formula & system & theory & remark & spacing between cation layers 1 and 2 (counted from the surface, mean of both faces) [Å] & spacing between cation layers 2 and 3 (counted from the surface, mean of both faces) [Å] & spacing between cation layers 3 and 4 (counted from the surface, mean of both faces) [Å] \\
\hline
unsupported (100) nanosheet comprising 6 cationic layers of m-ZrO2 (P21/c) & 2 H2O adsorbed on each surface per 28 Å² cell & r2SCAN+rVV10 & not checked against measurements & 2.269 & 2.801 & 2.262 \\
Pca2_1 HfO2 (010) slab in vacuum (6 cation layers) & polar axis [001], H2O-covered surfaces (4 H2O/26 Å² each) & r2SCAN+rVV10 & not checked against measurements & 2.296 & 2.687 & 2.323 \\